orthorhombic Al2CaSr2Ge2 (Immm) was studied in r²SCAN, where its ΔHf equals -0.58 eV atom⁻¹.